First-principles data

| crystal | symmetry | system | method | mean density of states in a window of roughly ±0.2 eV centred on EF [states/eV per atom] |
|---|---|---|---|---|
| NbSiTi(10-10) | P-62m, No. 189 | film thickness 11.7 Å | HISS+SOC | 0.506 |